Q: What does G₀W₀@r2SCAN (with r2SCAN's spin-orbit coupling added) give for In2AlN3 (Cmc2_1)?
A: The calculated least direct gap by G0W0 with spin-orbit coupling is 2.24 eV and the calculated excess of the least direct gap over the band gap by G0W0 with spin-orbit coupling is 0.00 eV.

Task: estimate the G₀W₀@r2SCAN (with r2SCAN's spin-orbit coupling added) result for BaAg2SiSe3S (Cm).
Answer: calculated least direct gap by G0W0 with spin-orbit coupling 2.49 eV and calculated excess of the least direct gap over the band gap by G0W0 with spin-orbit coupling 0.87 eV

Task: estimate the G₀W₀@r2SCAN (with r2SCAN's spin-orbit coupling added) result for BaBeTe2 (I-42d).
Answer: calculated least direct gap by G0W0 with spin-orbit coupling 2.16 eV and calculated excess of the least direct gap over the band gap by G0W0 with spin-orbit coupling 0.00 eV

Q: What does G₀W₀@r2SCAN (with r2SCAN's spin-orbit coupling added) give for In7AsP6 (R3)?
A: The calculated least direct gap by G0W0 with spin-orbit coupling is 1.25 eV and the calculated excess of the least direct gap over the band gap by G0W0 with spin-orbit coupling is 0.00 eV.

Task: estimate the G₀W₀@r2SCAN result for AlN (P4/nmm).
Answer: calculated least direct gap by G0W0 with spin-orbit coupling 5.91 eV and calculated excess of the least direct gap over the band gap by G0W0 with spin-orbit coupling 0.77 eV

Task: estimate the G₀W₀@r2SCAN (with r2SCAN's spin-orbit coupling added) result for K2GaAlTe4 (I-42m).
Answer: calculated least direct gap by G0W0 with spin-orbit coupling 2.62 eV and calculated excess of the least direct gap over the band gap by G0W0 with spin-orbit coupling 0.33 eV

Task: estimate the G₀W₀@r2SCAN (with r2SCAN's spin-orbit coupling added) result for Li2Te·2H2O (Cmmm).
Answer: calculated least direct gap by G0W0 with spin-orbit coupling 4.60 eV and calculated excess of the least direct gap over the band gap by G0W0 with spin-orbit coupling 0.00 eV

Task: estimate the G₀W₀@r2SCAN (with r2SCAN's spin-orbit coupling added) result for ZnGa2GeAs4 (I-42m).
Answer: calculated least direct gap by G0W0 with spin-orbit coupling 1.23 eV and calculated excess of the least direct gap over the band gap by G0W0 with spin-orbit coupling 0.00 eV

Q: What does G₀W₀@r2SCAN (with r2SCAN's spin-orbit coupling added) give for HgZn2BeTe4 (P-4m2)?
A: The calculated least direct gap by G0W0 with spin-orbit coupling is 1.71 eV and the calculated excess of the least direct gap over the band gap by G0W0 with spin-orbit coupling is 0.00 eV.

Task: estimate the G₀W₀@r2SCAN (with r2SCAN's spin-orbit coupling added) result for Sr4Bi2O (I4/mmm).
Answer: calculated least direct gap by G0W0 with spin-orbit coupling 1.52 eV and calculated excess of the least direct gap over the band gap by G0W0 with spin-orbit coupling 0.10 eV

Task: estimate the G₀W₀@r2SCAN (with r2SCAN's spin-orbit coupling added) result for PtP4F12 (I-43m).
Answer: calculated least direct gap by G0W0 with spin-orbit coupling 8.24 eV and calculated excess of the least direct gap over the band gap by G0W0 with spin-orbit coupling 0.00 eV

Task: estimate the G₀W₀@r2SCAN (with r2SCAN's spin-orbit coupling added) result for Pb3TiO5 (P2_1).
Answer: calculated least direct gap by G0W0 with spin-orbit coupling 4.07 eV and calculated excess of the least direct gap over the band gap by G0W0 with spin-orbit coupling 0.19 eV

Task: estimate the G₀W₀@r2SCAN (with r2SCAN's spin-orbit coupling added) result for Ag2MgTe2 (P-3m1).
Answer: calculated least direct gap by G0W0 with spin-orbit coupling 1.37 eV and calculated excess of the least direct gap over the band gap by G0W0 with spin-orbit coupling 0.00 eV

Q: What does G₀W₀@r2SCAN (with r2SCAN's spin-orbit coupling added) give for MgZn2In4Al3SnSbN12 (P1)?
A: The calculated least direct gap by G0W0 with spin-orbit coupling is 1.95 eV.

Q: What does G₀W₀@r2SCAN give for 51R-SiC?
A: The calculated least direct gap by G0W0 with spin-orbit coupling is 4.54 eV and the calculated excess of the least direct gap over the band gap by G0W0 with spin-orbit coupling is 1.24 eV.

Q: What does G₀W₀@r2SCAN (with r2SCAN's spin-orbit coupling added) give for half-Heusler LiZnAs (F-43m)?
A: The calculated least direct gap by G0W0 with spin-orbit coupling is 1.62 eV and the calculated excess of the least direct gap over the band gap by G0W0 with spin-orbit coupling is 0.00 eV.

Task: estimate the G₀W₀@r2SCAN (with r2SCAN's spin-orbit coupling added) result for Be7H4Te5 (P1).
Answer: calculated least direct gap by G0W0 with spin-orbit coupling 4.28 eV and calculated excess of the least direct gap over the band gap by G0W0 with spin-orbit coupling 1.08 eV

Q: What does G₀W₀@r2SCAN (with r2SCAN's spin-orbit coupling added) give for SeO3 (R-3)?
A: The calculated least direct gap by G0W0 with spin-orbit coupling is 5.30 eV and the calculated excess of the least direct gap over the band gap by G0W0 with spin-orbit coupling is 0.28 eV.

Q: What does G₀W₀@r2SCAN (with r2SCAN's spin-orbit coupling added) give for LiCd2AlS4 (P2_1)?
A: The calculated least direct gap by G0W0 with spin-orbit coupling is 3.49 eV and the calculated excess of the least direct gap over the band gap by G0W0 with spin-orbit coupling is 0.00 eV.

Q: What does G₀W₀@r2SCAN (with r2SCAN's spin-orbit coupling added) give for BaVO3Cl (Pnma)?
A: The calculated least direct gap by G0W0 with spin-orbit coupling is 4.73 eV and the calculated excess of the least direct gap over the band gap by G0W0 with spin-orbit coupling is 0.06 eV.

Task: estimate the G₀W₀@r2SCAN (with r2SCAN's spin-orbit coupling added) result for GeTa2O6 (Cc).
Answer: calculated least direct gap by G0W0 with spin-orbit coupling 3.99 eV and calculated excess of the least direct gap over the band gap by G0W0 with spin-orbit coupling 0.00 eV

Q: What does G₀W₀@r2SCAN (with r2SCAN's spin-orbit coupling added) give for ordered In0.25Ga0.75BO3 (C2/c)?
A: The calculated least direct gap by G0W0 with spin-orbit coupling is 6.12 eV and the calculated excess of the least direct gap over the band gap by G0W0 with spin-orbit coupling is 0.25 eV.

Task: estimate the G₀W₀@r2SCAN (with r2SCAN's spin-orbit coupling added) result for HfGe8Si3Se24 (P1).
Answer: calculated least direct gap by G0W0 with spin-orbit coupling 2.59 eV and calculated excess of the least direct gap over the band gap by G0W0 with spin-orbit coupling 0.10 eV

Task: estimate the G₀W₀@r2SCAN (with r2SCAN's spin-orbit coupling added) result for CaHg2Cd2O4(OH)F (C2/m).
Answer: calculated least direct gap by G0W0 with spin-orbit coupling 2.80 eV and calculated excess of the least direct gap over the band gap by G0W0 with spin-orbit coupling 0.00 eV